DFT results

| crystal | space group | system | measured | functional | remark | result |
|---|---|---|---|---|---|---|
| orthorhombic SbTe2I | Pmma | - | - | vdW-DF-C09 | doubtful | density of states within about 0.4 eV of the Fermi level 0.325 states/eV per atom |
| trigonal In3Ag7 | P3m1 | tin replacing indium (site 3 of 3), x_Sn = 16.7% | - | PBE+D3 | - | density of states within about 0.4 eV of the Fermi level 0.321 states/eV per atom |
| trigonal ZrHfS3Te | P3m1 | neutral zirconium-site vacancy, simulation box of 24 atoms | - | PBE+D3(BJ) | - | density of states within about 0.4 eV of the Fermi level 0.208 states/eV per atom |
| hexagonal HgLiNa | P-6m2 | neutral lithium-on-mercury antisite defect, simulation box of 36 atoms | - | LAK | - | density of states within about 0.4 eV of the Fermi level 0.416 states/eV per atom |
| Ta2TiMoC2 | P3m1 | W substituting for Ti, 1 in 4 | - | WC | - | density of states within about 0.4 eV of the Fermi level 0.412 states/eV per atom |
| tetragonal ZrZn4P2As2 | P4/mmm | germanium replacing arsenic (8-fold site), x_Ge = 25% | - | revPBE | - | density of states within about 0.4 eV of the Fermi level 0.215 states/eV per atom |
| rhombohedral AlInNSb | R3m | - | - | DFT-PBEsol | - | density of states within about 0.4 eV of the Fermi level 0.237 states/eV per atom |
| NbSi3C4 | P3m1 | N substituting for C (site 4 of 4), 6.25% N | - | PW91 | - | density of states within about 0.4 eV of the Fermi level 0.267 states/eV per atom |
| hexagonal actinium mononitride | P63mc | silicon replacing nitrogen, x_Si = 5.56% | - | DFT-r2SCAN | doubtful: a missing or small moment may come from starting with too little spin, or none | density of states within about 0.4 eV of the Fermi level 0.310 states/eV per atom |
| rhombohedral ZnCuSe2 | R3m | - | - | DFT-PBEsol | - | density of states within about 0.4 eV of the Fermi level 0.480 states/eV per atom |
| CuGaGe2O6 | R3 | - | - | PBE+D3 | - | density of states within about 0.4 eV of the Fermi level 0.106 states/eV per atom |
| orthorhombic NiGe | Pnma | (010) surface, 7.0 Å film | - | DFT-PBEsol | - | density of states within about 0.4 eV of the Fermi level 0.553 states/eV per atom |
| hexagonal In3Ag4Au | P-6m2 | magnesium replacing indium (next to 12 In), 1/12 substitution | - | r2SCAN+SOC | doubtful | density of states within about 0.4 eV of the Fermi level 0.285 states/eV per atom |
| orthorhombic PbAu2P2 | Cmcm | neutral phosphorus-site vacancy, simulation box of 30 atoms | - | DFT-PBE | - | density of states within about 0.4 eV of the Fermi level 0.321 states/eV per atom |
| orthorhombic Ti2CN | Pmmn | neutral carbon-site vacancy, simulation box of 32 atoms | - | r2SCAN+rVV10 | - | density of states within about 0.4 eV of the Fermi level 0.310 states/eV per atom |
| monoclinic Nb2Si3C5 | Cm | neutral silicon-site vacancy (site 2 of 2), simulation box of 30 atoms | - | DFT-PBEsol | - | density of states within about 0.4 eV of the Fermi level 0.304 states/eV per atom |
| Zn3SiGe2S9 | - | nanosheet | - | DFT (LDA) | - | density of states within about 0.4 eV of the Fermi level 0.234 states/eV per atom |
| rhombohedral TiHfCO | R3m | neutral titanium-on-hafnium antisite defect, simulation box of 28 atoms | - | DFT-r2SCAN | - | density of states within about 0.4 eV of the Fermi level 0.363 states/eV per atom |
| tetragonal NbSi2C3 | I-4m2 | neutral copper in an interstitial position, simulation box of 30 atoms | - | WC | - | density of states within about 0.4 eV of the Fermi level 0.347 states/eV per atom |
| monoclinic VZrSe4 | Pc | - | - | AM05 | - | density of states within about 0.4 eV of the Fermi level 0.376 states/eV per atom; spin polarisation near the Fermi level 74.16 %; largest spin moment on one atom 1.376 μB |
| TiTa3C3 | R3m | P substituting for C (site 1 of 3), 4.76% P | - | DFT (LDA) | - | density of states within about 0.4 eV of the Fermi level 0.437 states/eV per atom |
| tetragonal Ta5As4 | I4/m | - | - | DFT (LDA) | - | density of states within about 0.4 eV of the Fermi level 0.363 states/eV per atom |
| C54 titanium disilicide | - | tantalum replacing titanium, biaxial ε∥ = -3% on (010), doping level 1/12 | - | DFT-r2SCAN | - | density of states within about 0.4 eV of the Fermi level 0.304 states/eV per atom |
| orthorhombic GaAl3N2As2 | Cmm2 | - | - | r2SCAN+rVV10 | - | density of states within about 0.4 eV of the Fermi level 0.124 states/eV per atom |
| Mg2SnCdSe4 | P4/mmm | Ga substituting for Cd, 1 in 4 | - | DFT (LDA) | - | density of states within about 0.4 eV of the Fermi level 0.116 states/eV per atom |
| ilmenite FeTiO3 | R-3 | - | ordered moment 4 μB (ilmenite, for Fe) | DFT-PBE | - | density of states within about 0.4 eV of the Fermi level 0.420 states/eV per atom; spin polarisation near the Fermi level -99.81 %; largest spin moment on one atom 3.576 μB |
| CuAlSiSe4 | C2 | Ag substituting for Cu, 1 in 6 | - | DFT-PBEsol | doubtful | density of states within about 0.4 eV of the Fermi level 0.287 states/eV per atom |
| tetragonal PtCoFe6 | P4/mmm | aluminum replacing cobalt, 1/4 substitution | - | DFT-PBEsol | - | density of states within about 0.4 eV of the Fermi level 0.814 states/eV per atom; spin polarisation near the Fermi level -36.33 %; net spin moment of the cell 69.25 μB; largest spin moment on one atom 2.667 μB |
| orthorhombic In2Ru | Fddd | neutral hydrogen in an interstitial position, simulation box of 24 atoms | - | DFT-PBEsol | - | density of states within about 0.4 eV of the Fermi level 0.313 states/eV per atom |
| Ga4AsSb3 | R3m | - | - | DFT (LDA) | - | density of states within about 0.4 eV of the Fermi level 0.043 states/eV per atom |
| tetragonal Ni2LaP2 | I4/mmm | platinum replacing nickel, 1/10 substitution | - | revPBE | - | density of states within about 0.4 eV of the Fermi level 0.471 states/eV per atom |
| orthorhombic MoTi3Si4 | Pmmm | niobium replacing molybdenum, (010) biaxial strain ε∥ = -1.5% (ordered-cell indexing), 1 of 4 sublattice sites | - | DFT-PBE | - | density of states within about 0.4 eV of the Fermi level 0.594 states/eV per atom |